With B3LYP-D4/C-PCM, we obtain for the first activated complex in the wet oxidation of the Ge-Si bond of SiGe cluster GeH2(OH)-SiH3 by H2SO5 in aqueous solution (3 further explicit waters, etchant at 1 mol/L, its parts already together, multistep oxidation; at this point: Si-O forms and 2 H transfers) a Ge–Si_LG distance (LG: leaving group) of 2.386 Å and a magnitude of the imaginary vibrational frequency of 560 cm⁻¹.
With DFT (r2SCAN), we obtain for ruthenium metal (Ru) [Fm-3m, No. 225] (biaxial tension, εxx = εyy, σzz = 0, z ⊥ (111)) an initial biaxial modulus of 756 GPa.